Simulation summary

Cleavage through a sheet of Mg on Si sites in the (111) plane of Si (Fd-3m) (1.95 Mg per nm² or 1 per 4 primitive cells of the plane, neutral cell, cut between atomic planes 2.36 Å apart) was studied in PBEsol on rescaled r²SCAN geometries (remark: not checked against measurements), where its change in the work of rigid separation from the pure host value, per magnesium atom equals -1.69 eV, its critical stress σ_c for rigid cleavage, estimated at the r²SCAN peak-stress opening equals 18.4 GPa and its relative change in peak traction compared with the pure crystal, estimated at the r2SCAN peak opening equals -13.8 %.